formula  space group  system  theory  calculated min. direct gap [eV]
TaNbO₅(010) surface  P2₁/m, No. 11  9.6 Å film  r2SCAN  2.505